DFT results

RbB$_3$O$_5$ in #19 | r2SCAN | area-averaged γ of the equilibrium crystal shape (ECS) 0.56 J/m^2 | Wulff area fraction of the main facet family 35 % | equilibrium morphology flatness 1.027 | elongation of the Wulff polyhedron 1.06 | particle sphericity from the Wulff construction 0.90 | nanoparticle formation energy (size 5 nm) -2.524 eV/atom
SbB$_3$O$_6$ in #5 | r2SCAN | crystal density 3.76 g/cm³ | energy relative to the most stable decomposition products -26 meV atom⁻¹ | cohesive energy of the solid 6.10 eV/atom